1. bare Mo(110), surface Mo atom (bonded to 10 Mo, and to O of the adsorbate; 0.1 Å above the adsorbate-free surface's top heavy atom; one of 3 alike) beside reacted CO2 (split into O (on Mo) and CO (on Mo)), coverage 0.89 per nm²: PBEsol ΔSCF on r2SCAN+rVV10 geometries (remark: other products may be lower) BE(Mo 3d5/2) relative to the Fermi edge with single-line experimental calibration 227.98 eV, Mo 3d5/2 binding energy shift relative to the substrate peak 0.08 eV